Calculated properties

compound	system	method	remark	result
Cl-covered Si0.5Ge0.5(100)(2×1) (two Cl per dimer, one on each atom)	recoil ejection of GeCl from the surface, kick along the outward normal to the group GeCl as a whole, which has 1 Ge-Ge and 2 Ge-Si bonds to the surface and whose Ge lies 2.07 Å below the highest atom, 1.22 nm² cell at 0 K	r2SCAN molecular dynamics	not checked against measurements	outward kinetic energy left to the GeCl once it has escaped (estimated after a recoil of 7.664 eV) 0.53 eV
(2×1)-reconstructed germanium (100) surface with one chlorine atom bonded to each dimer atom	recoil ejection of GeCl from the surface, outward momentum normal to the surface imparted to the entire GeCl moiety, attached via 3 Ge–Ge bonds with its Ge lying 2.03 Å beneath the topmost atom, 1.28 nm² simulation cell, 0 K	r2SCAN molecular dynamics	not checked against measurements	outward kinetic energy left to the GeCl once it has escaped (estimated after a recoil of 6.496 eV) 0.25 eV; outward kinetic energy left to the GeCl once it has escaped (estimated after a recoil of 7.052 eV) 0.96 eV